Within rev-vdW-DF2, the elementary step N2H4* → NH2NH* + H* on (CH3)3CN-covered Mo(110) with 1.7 preadsorbed (CH3)3CN per nm² (1.75 nm² cell) (remark: not checked against measurements) is found to have a ΔE_rxn (species adsorbed separately) of -1.35 eV. Within rev-vdW-DF2//r2SCAN+rVV10, the reaction SiH2CH3* → SiH* + CH4(g) (elimination from an adsorbed fragment; the group's CH3 leaves with one of its own H atoms) at the two atoms of one dimer (Ge-SiH2CH3 and Ge-H) on Si(001)-(2×1) with all other surface sites capped by H (2.36 nm² cell) (remark: not checked against measurements) is found to have an energy change of reaction, final state = separated products of 1.58 eV, a ΔE_rxn (adsorbed products, before desorption) of 1.47 eV and a desorption energy E_des (gaseous product) of 0.11 eV.